{"formula": "HfO2(-111) (monoclinic, hydroxylated, terminal OH 2.3/nm², bridging OH 2.3/nm²)", "case": "band of the bend of OH bonded to two Hf (the lower in wavenumber of 2 such; 2 modes per cell) at the reacting site before the step O-H* + SiCl4 → O-SiCl3* + HCl, simulation cell of 1.3 nm²", "xc": "r2SCAN+rVV10", "remark": "such values missed their lab check in r2SCAN+rVV10", "ω_harm (intensity-weighted mean) [cm⁻¹]": 936, "harmonic wavenumber ν̃ of the deuterated analogue (D instead of H) [cm⁻¹]": 679}
{"formula": "hydroxylated α-cristobalite SiO2(101) (single silanols, 4.9 OH/nm²)", "case": "band of the symmetric C-H stretch of CH3 bonded to C (one mode per cell) at the reacting site after the step O-MoCl4* + AlEt3 → O-MoEtCl3* + AlEt2Cl (earlier: MoCl5 binds at O-H and loses Cl as HCl), simulation cell of 1.6 nm²", "xc": "rev-vdW-DF2", "remark": "such values missed their lab check in r2SCAN+rVV10; the product may have lower forms", "ν̃_harm [cm⁻¹]": 2929}
{"formula": "2×1-reconstructed (100) face of silicon with one hydrogen atom chemisorbed on every dimer atom", "case": "band of the bend of CH bonded to two C (the lower in wavenumber of 2 such; 2 modes per cell) at the reacting site after the step Si-H* + Ir(acac)3 → Si-Ir(acac)2* + Hacac, simulation cell of 1.2 nm²", "xc": "GGA-PBEsol", "remark": "the product may have lower forms", "ω_harm (intensity-weighted mean) [cm⁻¹]": 764}
{"formula": "β-Si3N4(0001) with 6.0 NH2 and 6.0 NH per nm²", "case": "loss peak (mostly the antisymmetric N-H stretch of weakly hydrogen-bonded NH2 bonded to Si) in the infrared difference spectrum (after less before, reacting groups only, field normal to the surface, 20 cm-1 line width) of the step N-H* + HfCl4 → N-HfCl3* + HCl, 1.5 nm² cell", "xc": "r2SCAN+rVV10", "remark": "such values missed their lab check in r2SCAN+rVV10; the product may have lower forms", "ν̃_harm [cm⁻¹]": 3601}
{"formula": "clean Mo(110) surface", "case": "band of the symmetric Mo-F stretch of F bonded to three Mo (one mode per cell) at the reacting site before the step F* + BF2* → BF3 (earlier: BF3 dissociates at its bond to F), simulation cell of 1.1 nm²", "xc": "r2SCAN+rVV10", "remark": "such values missed their lab check in r2SCAN+rVV10", "ν̃_harm [cm⁻¹]": 413}
{"formula": "clean Ru(0001) surface", "case": "band of the symmetric Ru-C stretch of CH3 bonded to three Ru (2 modes per cell) at the reacting site before the step AlMe2* → AlMe* + Me* (earlier: AlMe3 monomer dissociates at its bond to Me), simulation cell of 1.0 nm²", "xc": "GGA-PBEsol", "remark": "such values missed their lab check in r2SCAN+rVV10; one Me had left the Al atom beforehand, which the equation doesn't show; other bonds also changed, which the equation doesn't show", "ω_harm (intensity-weighted mean) [cm⁻¹]": 407}